Relaxed structures from a DFT study of O on P's site at the Ga core of the 30° Shockley partial in GaP (F-43m)

They can include metastable forms and reference structures, such as a clean host or a free molecule. Learned potentials proposed many of the starting structures, and made any amorphous part.

The defect in the dipole's cell (Ga288OP287, charge +1), relaxed in r2SCAN:
576
Lattice="20.6184 -18.908 0.9328 19.5518 18.908 -0.8187 0 0 15.4207" pbc="T T T"
P 12.014 9.047 -0.347
Ga 27.624 9.821 -0.266
P 16.533 5.897 -0.174
Ga 25.435 6.675 -0.188
P 18.739 9.033 -0.155
P 25.412 9.029 -0.191
Ga 14.258 9.827 -0.225
P 14.284 12.195 -0.203
P 21.08 2.741 -0.06
Ga 16.6 3.54 -0.109
Ga 23.296 3.528 -0.081
P 23.223 5.886 -0.135
Ga 18.764 6.675 -0.14
Ga 20.965 9.815 -0.147
P 20.968 12.175 -0.116
Ga 16.528 12.97 -0.129
Ga 23.188 12.958 -0.141
P 23.211 15.318 -0.071
Ga 21.182 0.382 0.045
P 16.591 15.331 -0.049
Ga 18.832 16.132 -0.021
P 12.472 -0.443 0.14
Ga 14.628 0.396 0.052
Ga 25.836 -2.747 0.229
Ga 12.495 -2.809 0.277
P 30.421 -3.44 0.373
Ga 10.317 -6.061 0.453
Ga 30.407 -5.833 0.476
P 10.347 -3.747 0.458
P 8.073 -6.746 0.577
Ga 5.863 -2.792 0.69
Ga 32.666 -2.662 0.807
P 5.905 -0.415 0.824
Ga 3.756 0.423 0.928
P 39.64 -0.407 1.056
Ga 37.438 0.395 1.108
P 32.831 -0.281 1.188
P 4.054 2.772 1.153
Ga 6.325 3.542 1.218
O 31.156 2.817 1.301
P 6.383 5.905 1.317
Ga 32.991 3.508 1.356
P 33.143 5.879 1.466
Ga 8.638 6.663 1.498
P 9.214 -0.604 1.617
P 10.985 2.696 1.624
Ga 28.75 6.714 1.601
P 28.75 9.059 1.641
Ga 10.894 9.861 1.555
Ga 13.214 3.531 1.733
P 13.161 5.893 1.657
P 26.555 5.906 1.736
Ga 15.4 6.679 1.739
P 15.384 9.042 1.715
Ga 24.297 9.812 1.743
P 17.727 2.746 1.842
P 24.42 2.744 1.849
Ga 26.619 3.555 1.776
P 19.885 5.887 1.796
Ga 22.106 6.672 1.79
P 22.079 9.029 1.778
Ga 17.621 9.821 1.77
P 17.636 12.182 1.801
P 24.295 12.168 1.769
Ga 19.866 12.969 1.822
P 28.978 -0.294 1.863
Ga 24.534 0.383 1.934
Ga 19.952 3.53 1.854
P 19.916 15.33 1.9
Ga 22.143 16.129 1.884
P 15.652 -0.401 2.033
P 22.324 -0.406 1.973
Ga 11.305 0.373 1.994
Ga 17.863 0.391 1.991
P 17.993 -16.145 2.115
Ga 20.223 -15.343 2.087
P 20.234 -3.55 2.106
Ga 15.78 -2.76 2.132
Ga 22.459 -2.765 2.108
Ga 30.984 0.968 2.144
P 20.292 -12.983 2.161
Ga 15.83 -12.228 2.214
Ga 22.527 -12.194 2.172
P 15.847 -9.861 2.242
P 22.553 -9.83 2.2
Ga 18.075 -9.063 2.201
Ga 24.791 -9.043 2.244
P 18.061 -6.7 2.186
P 24.792 -6.675 2.218
Ga 20.287 -5.911 2.17
P 13.574 -3.564 2.222
P 27.007 -3.496 2.197
Ga 29.249 -2.651 2.227
Ga 13.614 -5.923 2.262
Ga 27.032 -5.873 2.285
Ga 9.191 -2.892 2.309
P 29.279 -9.862 2.389
Ga 11.421 -9.076 2.37
P 11.405 -6.729 2.401
P 31.533 -6.662 2.435
Ga 6.957 -5.964 2.516
Ga 33.781 -5.893 2.637
P 6.975 -3.613 2.564
Ga 7.213 0.389 2.631
P 33.827 -3.52 2.711
Ga 36.098 -2.775 2.814
P 2.728 -0.409 2.861
Ga 0.53 0.402 2.914
P 36.323 -0.413 3.012
Ga 34.129 0.359 3.092
P 7.497 2.709 3.133
P 34.127 2.751 3.272
Ga 32.12 6.714 3.424
Ga 9.778 3.445 3.477
P 9.773 5.836 3.457
P 29.87 6.016 3.535
P 12.014 9.046 3.509
Ga 12.012 6.665 3.56
Ga 14.255 9.835 3.627
Ga 27.631 9.829 3.581
P 14.273 12.207 3.647
P 14.352 2.742 3.703
P 27.671 2.733 3.723
P 16.528 5.89 3.682
P 23.228 5.89 3.717
Ga 18.761 6.672 3.716
Ga 25.438 6.686 3.669
P 18.74 9.032 3.7
P 25.416 9.04 3.662
Ga 20.968 9.818 3.709
P 20.98 12.18 3.738
Ga 16.519 12.973 3.728
Ga 23.204 12.968 3.713
Ga 27.808 0.344 3.806
P 21.08 2.743 3.79
Ga 16.59 3.529 3.75
Ga 23.292 3.533 3.768
P 16.57 15.335 3.812
P 23.256 15.333 3.78
Ga 18.81 16.131 3.837
P 19.006 -0.403 3.911
P 25.609 -0.407 3.897
Ga 14.476 0.391 3.931
Ga 21.212 0.385 3.892
P 21.322 -16.139 4.005
Ga 16.83 -15.351 4.027
Ga 23.565 -15.341 4.019
Ga 19.116 -2.761 4.025
P 12.232 -0.419 4.039
Ga 29.689 3.782 3.954
P 16.942 -12.992 4.127
P 23.637 -12.98 4.103
Ga 19.173 -12.201 4.092
P 19.193 -9.838 4.125
Ga 21.424 -9.051 4.123
P 21.412 -6.69 4.106
Ga 16.954 -5.91 4.114
Ga 23.646 -5.909 4.13
P 16.903 -3.552 4.055
P 23.593 -3.549 4.058
Ga 12.441 -2.773 4.137
Ga 25.823 -2.758 4.09
Ga 25.881 -12.199 4.167
P 25.915 -9.831 4.185
Ga 14.76 -9.058 4.181
P 14.738 -6.703 4.173
P 28.173 -6.662 4.238
P 30.444 -3.442 4.225
P 12.544 -9.855 4.265
Ga 28.159 -9.044 4.289
Ga 10.262 -5.904 4.316
Ga 30.412 -5.835 4.325
P 10.223 -3.513 4.327
P 8.064 -6.726 4.43
Ga 5.936 -2.793 4.539
P 6.185 -0.425 4.633
Ga 32.719 -2.728 4.653
Ga 3.937 0.395 4.749
Ga 31.006 0.746 4.668
P 39.565 -0.406 4.925
P 33.01 -0.391 5.023
Ga 37.363 0.398 4.989
P 4.084 2.758 4.996
Ga 6.343 3.53 5.058
P 6.392 5.898 5.16
Ga 33.203 3.647 5.277
P 33.213 5.979 5.344
Ga 8.642 6.663 5.346
Ga 10.893 9.863 5.409
P 10.944 2.672 5.505
P 13.15 5.876 5.517
Ga 28.743 6.741 5.525
P 28.746 9.078 5.499
P 31.015 2.904 5.573
Ga 13.195 3.507 5.599
P 26.549 5.908 5.595
Ga 15.392 6.671 5.593
Ga 22.108 6.669 5.646
P 15.381 9.037 5.565
P 22.079 9.026 5.633
Ga 17.619 9.816 5.623
Ga 24.297 9.807 5.601
P 17.637 12.179 5.65
P 24.29 12.161 5.63
P 29.091 -0.314 5.692
P 17.733 2.747 5.695
P 24.386 2.741 5.712
Ga 19.955 3.53 5.708
Ga 26.574 3.554 5.672
P 19.887 5.887 5.651
Ga 19.869 12.967 5.671
P 19.922 15.33 5.742
Ga 22.149 16.134 5.723
P 15.673 -0.406 5.83
P 22.307 -0.407 5.843
Ga 17.878 0.391 5.813
Ga 24.51 0.381 5.819
P 17.947 -16.139 5.945
Ga 20.191 -15.343 5.928
P 20.28 -12.983 6.013
Ga 22.516 -12.192 6.027
P 18.068 -6.683 6.046
Ga 20.293 -5.903 6.028
P 13.577 -3.569 6.043
P 20.234 -3.545 5.967
P 27.007 -3.506 6.048
Ga 15.782 -2.764 5.971
Ga 22.457 -2.764 5.967
Ga 11.176 0.364 6.044
Ga 15.879 -12.168 6.076
P 15.871 -9.817 6.104
P 22.548 -9.829 6.054
Ga 18.093 -9.04 6.059
Ga 24.788 -9.045 6.1
P 24.79 -6.678 6.072
Ga 13.62 -5.927 6.102
Ga 27.03 -5.879 6.14
Ga 29.25 -2.667 6.074
P 29.279 -9.863 6.241
Ga 11.425 -9.081 6.196
P 11.409 -6.734 6.191
P 31.529 -6.663 6.292
Ga 6.952 -5.977 6.383
Ga 9.159 -2.89 6.377
Ga 33.778 -5.903 6.506
P 6.951 -3.63 6.458
P 33.821 -3.536 6.597
P 2.758 -0.402 6.647
Ga 36.083 -2.767 6.682
Ga 0.552 0.402 6.716
Ga 7.081 0.406 6.685
P 36.241 -0.4 6.906
Ga 34.028 0.426 7.016
P 7.458 2.736 7.01
P 9.156 -0.598 7.062
P 34.231 2.789 7.182
Ga 9.754 3.464 7.346
P 9.764 5.848 7.315
Ga 32.093 6.742 7.295
P 29.873 5.974 7.421
Ga 12.008 6.667 7.415
P 12.013 9.046 7.363
Ga 27.622 9.823 7.45
Ga 29.869 3.631 7.513
P 16.535 5.898 7.537
Ga 25.436 6.676 7.538
P 25.412 9.029 7.521
Ga 14.258 9.826 7.482
P 14.283 12.193 7.502
Ga 27.893 0.423 7.607
P 14.377 2.742 7.557
P 27.705 2.777 7.579
Ga 16.604 3.541 7.604
Ga 23.283 3.53 7.642
P 23.223 5.887 7.577
Ga 18.767 6.674 7.572
P 18.74 9.033 7.556
Ga 20.967 9.814 7.566
P 20.969 12.174 7.594
Ga 16.527 12.969 7.579
Ga 23.189 12.956 7.571
P 23.211 15.316 7.638
P 25.679 -0.391 7.727
P 21.071 2.74 7.653
P 16.589 15.331 7.657
Ga 18.831 16.131 7.687
P 21.32 -16.138 7.838
P 18.969 -0.4 7.774
Ga 14.629 0.397 7.763
Ga 21.184 0.382 7.757
Ga 16.901 -15.343 7.918
Ga 23.566 -15.345 7.856
P 23.638 -12.984 7.947
P 16.887 -3.542 7.913
P 23.602 -3.542 7.911
Ga 19.105 -2.757 7.881
Ga 25.833 -2.747 7.938
P 12.473 -0.443 7.851
P 16.961 -12.98 7.989
Ga 19.185 -12.192 7.955
Ga 25.884 -12.211 8.014
P 19.203 -9.831 7.981
P 25.914 -9.84 8.037
Ga 14.754 -9.042 8.042
Ga 21.431 -9.047 7.981
P 14.726 -6.687 8.033
P 21.419 -6.686 7.961
Ga 16.946 -5.901 7.972
Ga 23.651 -5.903 7.984
Ga 12.496 -2.809 7.988
P 12.53 -9.816 8.129
Ga 28.157 -9.051 8.143
P 28.168 -6.67 8.095
P 30.427 -3.445 8.088
Ga 10.319 -6.062 8.164
Ga 30.407 -5.836 8.183
P 10.348 -3.747 8.167
P 8.074 -6.745 8.286
Ga 5.864 -2.796 8.402
Ga 32.694 -2.702 8.525
P 5.905 -0.417 8.534
Ga 3.755 0.421 8.635
P 39.632 -0.408 8.759
Ga 37.427 0.394 8.811
P 32.862 -0.353 8.921
P 4.048 2.771 8.858
Ga 6.321 3.541 8.926
P 6.38 5.904 9.026
Ga 33.171 3.611 9.148
P 33.205 5.957 9.193
Ga 8.636 6.661 9.208
P 9.214 -0.605 9.327
P 10.985 2.696 9.335
Ga 10.891 9.859 9.265
P 30.967 2.889 9.394
Ga 13.214 3.531 9.444
P 13.161 5.893 9.368
Ga 15.399 6.68 9.449
Ga 28.754 6.739 9.362
P 15.383 9.043 9.425
P 28.746 9.078 9.362
Ga 26.611 3.541 9.528
P 19.889 5.888 9.51
P 26.561 5.901 9.454
Ga 22.112 6.669 9.508
P 22.082 9.027 9.491
Ga 17.62 9.82 9.479
Ga 24.302 9.809 9.46
P 17.635 12.182 9.51
P 24.297 12.165 9.482
Ga 19.866 12.968 9.531
P 28.89 -0.392 9.584
Ga 24.542 0.385 9.648
P 17.733 2.748 9.557
P 24.409 2.744 9.569
Ga 19.96 3.53 9.575
P 19.916 15.33 9.608
Ga 22.143 16.128 9.593
P 15.654 -0.399 9.744
P 22.33 -0.404 9.683
Ga 11.305 0.372 9.705
Ga 17.866 0.393 9.703
P 18.009 -16.145 9.818
Ga 20.232 -15.345 9.79
P 20.237 -3.543 9.816
Ga 15.782 -2.757 9.843
Ga 22.461 -2.762 9.818
P 20.294 -12.984 9.87
Ga 15.869 -12.177 9.931
Ga 22.526 -12.198 9.882
P 22.549 -9.836 9.91
Ga 18.092 -9.041 9.912
P 18.07 -6.684 9.896
P 24.779 -6.691 9.928
Ga 20.294 -5.902 9.88
P 13.576 -3.56 9.933
P 26.975 -3.537 9.906
Ga 29.206 -2.714 9.942
P 15.871 -9.823 9.955
Ga 24.785 -9.054 9.954
Ga 13.616 -5.918 9.975
Ga 27.015 -5.9 9.996
Ga 9.191 -2.893 10.019
Ga 30.942 0.614 9.96
P 29.277 -9.865 10.099
Ga 11.421 -9.07 10.09
P 11.407 -6.723 10.113
P 31.531 -6.667 10.146
Ga 6.961 -5.972 10.232
P 6.977 -3.618 10.276
Ga 7.211 0.389 10.341
Ga 33.784 -5.914 10.353
P 33.84 -3.552 10.43
Ga 36.105 -2.782 10.527
P 2.728 -0.41 10.568
Ga 0.529 0.402 10.619
P 36.34 -0.422 10.725
Ga 34.15 0.358 10.814
P 7.494 2.709 10.842
P 34.262 2.749 11.017
Ga 32.103 6.724 11.143
Ga 9.776 3.445 11.186
P 9.771 5.836 11.168
P 12.012 9.045 11.22
Ga 29.891 3.689 11.33
P 29.868 6.009 11.279
Ga 12.011 6.665 11.27
Ga 14.255 9.831 11.342
Ga 27.639 9.819 11.316
P 14.352 2.742 11.414
P 27.739 2.75 11.438
P 16.528 5.89 11.393
P 23.238 5.888 11.435
Ga 18.761 6.672 11.428
Ga 25.453 6.678 11.39
P 18.74 9.033 11.41
P 25.421 9.034 11.379
Ga 20.968 9.818 11.42
P 14.274 12.201 11.367
P 20.979 12.18 11.448
Ga 16.519 12.969 11.44
Ga 23.204 12.968 11.424
Ga 27.804 0.365 11.534
P 21.098 2.745 11.513
Ga 16.59 3.53 11.462
Ga 23.318 3.53 11.505
P 16.574 15.33 11.525
P 23.256 15.333 11.49
Ga 18.813 16.128 11.549
P 19.011 -0.4 11.622
P 25.609 -0.409 11.614
Ga 14.476 0.392 11.642
Ga 21.219 0.387 11.604
P 21.324 -16.139 11.716
Ga 23.565 -15.343 11.729
Ga 19.12 -2.758 11.736
P 12.232 -0.418 11.75
Ga 16.913 -15.347 11.765
P 16.964 -12.984 11.839
P 23.637 -12.982 11.814
Ga 19.186 -12.194 11.807
P 19.2 -9.832 11.836
Ga 21.429 -9.049 11.835
P 21.412 -6.689 11.817
Ga 16.958 -5.904 11.826
Ga 23.644 -5.91 11.841
P 23.589 -3.551 11.769
P 16.906 -3.547 11.767
Ga 12.442 -2.772 11.848
Ga 25.817 -2.76 11.8
Ga 25.88 -12.202 11.878
P 25.914 -9.834 11.895
Ga 14.763 -9.048 11.895
P 14.742 -6.695 11.886
P 28.171 -6.669 11.949
P 30.442 -3.447 11.939
P 12.55 -9.844 11.982
Ga 28.158 -9.048 12
Ga 10.262 -5.902 12.03
Ga 30.411 -5.836 12.037
P 10.223 -3.512 12.039
P 8.067 -6.732 12.15
Ga 5.936 -2.794 12.249
P 6.184 -0.426 12.343
Ga 32.735 -2.744 12.363
Ga 31.019 0.601 12.44
Ga 3.936 0.395 12.458
P 39.58 -0.41 12.636
Ga 37.382 0.396 12.698
P 4.084 2.758 12.709
P 33.073 -0.427 12.761
Ga 6.343 3.53 12.769
P 6.392 5.898 12.872
Ga 33.204 3.602 12.958
P 33.212 5.951 13.045
Ga 8.641 6.663 13.057
Ga 10.892 9.864 13.121
P 10.942 2.672 13.214
P 31.026 2.834 13.186
P 13.149 5.876 13.227
Ga 28.777 6.69 13.247
P 28.756 9.044 13.233
Ga 13.193 3.507 13.308
P 26.57 5.896 13.315
Ga 15.391 6.67 13.304
P 15.381 9.035 13.279
P 22.078 9.027 13.344
Ga 17.619 9.816 13.334
Ga 24.297 9.807 13.311
P 24.289 12.162 13.341
P 29.064 -0.348 13.434
P 17.734 2.747 13.405
P 24.454 2.748 13.442
Ga 19.957 3.529 13.42
Ga 26.679 3.541 13.383
P 19.887 5.887 13.361
Ga 22.109 6.67 13.355
P 17.638 12.178 13.362
Ga 19.869 12.967 13.382
Ga 22.15 16.134 13.434
P 15.674 -0.406 13.54
Ga 17.879 0.391 13.523
Ga 24.514 0.387 13.53
P 19.923 15.33 13.454
P 22.311 -0.404 13.557
P 17.988 -16.143 13.686
Ga 20.217 -15.343 13.655
P 20.287 -12.982 13.729
Ga 22.52 -12.191 13.74
Ga 20.293 -5.903 13.74
P 20.236 -3.544 13.679
Ga 15.782 -2.764 13.682
Ga 22.459 -2.762 13.679
Ga 15.871 -12.179 13.78
P 15.872 -9.825 13.813
P 22.548 -9.83 13.767
Ga 18.092 -9.042 13.769
Ga 24.786 -9.048 13.811
P 18.068 -6.685 13.757
P 24.785 -6.683 13.783
Ga 13.619 -5.927 13.814
Ga 27.023 -5.888 13.849
P 13.578 -3.569 13.755
P 26.994 -3.522 13.756
Ga 29.229 -2.684 13.784
Ga 11.175 0.364 13.755
Ga 11.42 -9.08 13.907
P 11.409 -6.733 13.904
P 29.279 -9.863 13.953
P 31.529 -6.661 14.006
Ga 6.952 -5.976 14.096
Ga 9.158 -2.889 14.088
Ga 33.778 -5.901 14.225
P 6.951 -3.628 14.17
P 33.821 -3.532 14.321
Ga 36.088 -2.771 14.395
P 2.762 -0.402 14.36
Ga 0.558 0.403 14.43
Ga 7.081 0.407 14.395
P 36.28 -0.409 14.623
Ga 34.079 0.41 14.725
P 7.458 2.737 14.721
P 9.155 -0.597 14.773
P 34.222 2.77 14.88
P 9.764 5.848 15.026
Ga 32.092 6.737 14.986
Ga 9.754 3.465 15.056
Ga 12.008 6.668 15.126
Ga 30.075 3.485 15.245
P 29.918 5.87 15.152
Ga 27.881 0.407 15.331
P 14.374 2.742 15.266
P 27.827 2.763 15.333
P 25.673 -0.394 15.443
P 18.968 -0.401 15.484
P 21.331 -16.139 15.565
Ga 16.893 -15.343 15.636
Ga 23.574 -15.344 15.574
P 16.887 -3.546 15.624
P 23.604 -3.542 15.623
Ga 19.104 -2.759 15.592
P 16.954 -12.986 15.697
P 23.641 -12.983 15.661
Ga 19.181 -12.195 15.666
Ga 25.887 -12.209 15.727
P 19.2 -9.835 15.692
P 25.916 -9.838 15.749
Ga 14.752 -9.051 15.749
Ga 21.429 -9.048 15.692
P 14.725 -6.694 15.744
P 21.418 -6.687 15.673
Ga 16.944 -5.905 15.683
Ga 23.651 -5.903 15.696
P 12.529 -9.824 15.834
P 28.169 -6.665 15.805
Ga 28.158 -9.048 15.855
